First-principles data

formula	symmetry	functional	result
C₆H₄Cu₂N₄S₂	P2₁/c, monoclinic	r2SCAN+rVV10	electron density of states mass 8.8 m_e; effective density of conduction states at 300 K 6.6e+20 per cm³; distance to the next conduction band 0.00 eV; hole mass 1.9 m_e; hole density of states mass 3.5 m_e; effective density of valence states at 300 K 1.7e+20 per cm³
NpHgGeI₆	P312, trigonal	r2SCAN+rVV10	electron density of states mass 11 m_e; effective density of conduction states at 300 K 9.5e+20 per cm³; distance to the next conduction band of its spin 0.01 eV; hole mass 1.5 m_e; hole density of states mass 1.4 m_e; effective density of valence states at 300 K 4.1e+19 per cm³
Cu₂TeI₄	I4/m, tetragonal	r2SCAN+rVV10	electron density of states mass 3.0 m_e; effective density of conduction states at 300 K 1.3e+20 per cm³; distance to the next conduction band 0.00 eV; hole mass 1.6 m_e; hole density of states mass 3.2 m_e; effective density of valence states at 300 K 1.4e+20 per cm³
C7H13IO5	C2	r2SCAN+rVV10	electron density of states mass 10 m_e; effective density of conduction states at 300 K 8.4e+20 per cm³; distance to the next conduction band 0.07 eV; hole mass 6.9 m_e; hole density of states mass 5.1 m_e; effective density of valence states at 300 K 2.9e+20 per cm³
C₁₃H₁₆N₂O₃	P1̄, triclinic	r2SCAN+rVV10	electron density of states mass 14 m_e; effective density of conduction states at 300 K 1.3e+21 per cm³; distance to the next conduction band 0.04 eV; hole mass 5.9 m_e; hole density of states mass 5.3 m_e; effective density of valence states at 300 K 3.1e+20 per cm³
BaAlPbH (barium aluminum lead hydride)	P3m1, trigonal	r2SCAN+rVV10	electron density of states mass 0.17 m_e; effective density of conduction states at 300 K 1.7e+18 per cm³; distance to the next conduction band 0.80 eV; hole mass 0.19 m_e; hole density of states mass 0.40 m_e; effective density of valence states at 300 K 6.4e+18 per cm³
RbCu₂MoBr₈ (rubidium copper molybdenum bromide)	P1̄, triclinic	r2SCAN+U+rVV10	electron density of states mass 5.3 m_e; effective density of conduction states at 300 K 3e+20 per cm³; distance to the next conduction band of its spin 0.12 eV; hole mass 4.9 m_e; hole density of states mass 7.6 m_e; effective density of valence states at 300 K 5.2e+20 per cm³
C₁₈H₁₈S₄	P2₁/c, monoclinic	r2SCAN+rVV10	electron density of states mass 6.9 m_e; effective density of conduction states at 300 K 4.6e+20 per cm³; distance to the next conduction band 0.00 eV; hole mass 6.9 m_e; hole density of states mass 13 m_e; effective density of valence states at 300 K 1.1e+21 per cm³